Computed values

α-quartz SiO2 [P3221], Al on Si's site next to As on Si's site, charge -1, spin 1/2, about C1 symmetry, nucleus: O with 1 Si at 1.61 Å and 1 As at 1.84 Å, 1.84 Å from the atom with the most spin / PBEsol on HSE06 geometries (remark: this charge is never the stable one) / isotropic hyperfine interaction with the oxygen-17 nucleus -122 MHz / ¹⁷O anisotropic hfi parameter (A∥ − a)/2 -34.6 MHz / C$_Q$(¹⁷O) -5.36 MHz / Voronoi spin population of the atom 0.212 electrons
monoclinic hafnium oxide, $\mathrm{Sc_{Hf}}$, charge 0, spin 1/2, about C1 symmetry, nucleus: O with 2 Hf at 2.02 to 2.03 Å and 1 Sc at 2.14 Å, 2.75 Å from the atom with the most spin / DD-PBE0 on HSE06 geometries (remark: a lower, rearranged state exists) / isotropic hyperfine interaction with the oxygen-17 nucleus -3.54 MHz / ¹⁷O anisotropic hfi parameter (A∥ − a)/2 -5.62 MHz / C$_Q$(¹⁷O) 0.83 MHz / Voronoi spin population of the atom 0.031 electrons
alpha-alumina, $\mathrm{C_{i}}$, charge +3, spin 1/2, about C1 symmetry, nucleus: O with 4 Al at 1.85 to 2.01 Å, 2.49 Å from the atom with the most spin / DD-PBE0 on HSE06 geometries (remark: a lower, rearranged state exists) / isotropic hyperfine interaction with the oxygen-17 nucleus -15.3 MHz / ¹⁷O anisotropic hfi parameter (A∥ − a)/2 -5.81 MHz / C$_Q$(¹⁷O) 2.40 MHz / Voronoi spin population of the atom 0.033 electrons
InGaZnO4 [P2/m], interstitial H next to interstitial O, Ga and Zn ordered in rows, charge 0, spin 1/2, about C1 symmetry, nucleus: O with 1 Ga at 1.82 Å and 2 Zn at 2.05 to 2.20 Å, with the most spin / DD-PBE0 on HSE06 geometries (remark: this charge is never the stable one) / isotropic hyperfine interaction with the oxygen-17 nucleus -39.2 MHz / ¹⁷O anisotropic hfi parameter (A∥ − a)/2 -109 MHz / C$_Q$(¹⁷O) -10.4 MHz / Voronoi spin population of the atom 0.670 electrons
disilicon dinitride oxide [Cmc2$_1$], nearest-neighbor $\mathrm{V_{Si}}$–$\mathrm{V_{N}}$ pair, charge 0, spin 1/2, about C1 symmetry, nucleus: O with 2 Si at 1.66 Å, 3.0 Å from the atom with the most spin / DD-PBE0 on HSE06 geometries / isotropic hyperfine interaction with the oxygen-17 nucleus -7.32 MHz / ¹⁷O anisotropic hfi parameter (A∥ − a)/2 -1.65 MHz / C$_Q$(¹⁷O) -5.62 MHz / Voronoi spin population of the atom 0.010 electrons
monoclinic zirconia, $\mathrm{Ge_{Zr}}$, charge +1, spin 1/2, about C1 symmetry, nucleus: O with 1 Ge at 1.88 Å and 2 Zr at 2.15 to 2.28 Å, 2.62 Å from the atom with the most spin / PBEsol on HSE06 geometries / isotropic hyperfine interaction with the oxygen-17 nucleus -2.45 MHz / ¹⁷O anisotropic hfi parameter (A∥ − a)/2 -9.54 MHz / C$_Q$(¹⁷O) -4.86 MHz / Voronoi spin population of the atom 0.060 electrons
wurtzite ZnO [P63mc], Au on Zn's site, charge +2, spin 1/2, about Cs symmetry, nucleus: O with 3 Zn at 2.01 to 2.03 Å and 1 Au at 2.31 Å, with the most spin / PBEsol on HSE06 geometries / isotropic hyperfine interaction with the oxygen-17 nucleus -28.2 MHz / ¹⁷O anisotropic hfi parameter (A∥ − a)/2 -45.4 MHz / C$_Q$(¹⁷O) -4.48 MHz / Voronoi spin population of the atom 0.293 electrons
ordered Hf$_{0.5}$Zr$_{0.5}$O$_2$ [Pc], nearest-neighbor $\mathrm{V_{O}}$–$\mathrm{V_{Hf}}$ pair, polar orthorhombic phase, Hf and Zr in alternate (001) planes, charge -1, spin 1/2, on the O site with 2 Hf and 1 Zr at a mean 2.11 Å, about C1 symmetry, nucleus: O with 2 Hf at 2.06 to 2.13 Å, 1 O at 2.22 Å and 1 Zr at 2.23 Å, 2.22 Å from the atom with the most spin / HSE06 (remark: this charge is never the stable one) / isotropic hyperfine interaction with the oxygen-17 nucleus -56.7 MHz / ¹⁷O anisotropic hfi parameter (A∥ − a)/2 -48.1 MHz / C$_Q$(¹⁷O) -4.06 MHz / η$_Q$ 0.21 / Voronoi spin population of the atom 0.290 electrons / l = 0 projected spin population in the atom's PAW sphere 0.009 electrons
β-gallium oxide, nearest-neighbor $\mathrm{O_{i}}$–$\mathrm{O_{i}}$ pair, charge -1, spin 1/2, about Ci symmetry, nucleus: O with 3 Ga at 1.84 to 1.96 Å, 2.52 Å from the atom with the most spin, mean of 2 alike / HSE06 (remark: this charge is never the stable one) / isotropic hyperfine interaction with the oxygen-17 nucleus -7.96 MHz / ¹⁷O anisotropic hfi parameter (A∥ − a)/2 -3.04 MHz / C$_Q$(¹⁷O) 5.55 MHz / η$_Q$ 0.34 / Voronoi spin population of the atom 0.014 electrons / l = 0 projected spin population in the atom's PAW sphere 0.001 electrons
rutile TiO2 [P42/mnm], vacancy of Ti, charge -3, spin 1/2, about C1 symmetry, nucleus: O with 2 Ti at 1.98 to 1.99 Å, with the most spin / PBEsol on HSE06 geometries (remark: this charge is never the stable one) / isotropic hyperfine interaction with the oxygen-17 nucleus -19.7 MHz / ¹⁷O anisotropic hfi parameter (A∥ − a)/2 -87.8 MHz / C$_Q$(¹⁷O) -9.24 MHz / Voronoi spin population of the atom 0.619 electrons
hexagonal La2O3 [P-3m1], vacancy of O next to a vacancy of O, charge +1, spin 1/2, on the O site with 6 La at a mean 2.73 Å and the O site with 4 La at a mean 2.39 Å, about Cs symmetry, nucleus: O with 6 La at 2.59 to 2.82 Å, 2.59 Å from the atom with the most spin / HSE06 / isotropic hyperfine interaction with the oxygen-17 nucleus -5.71 MHz / ¹⁷O anisotropic hfi parameter (A∥ − a)/2 -1.00 MHz / C$_Q$(¹⁷O) 0.58 MHz / η$_Q$ 0.10 / Voronoi spin population of the atom 0.007 electrons / l = 0 projected spin population in the atom's PAW sphere 0.001 electrons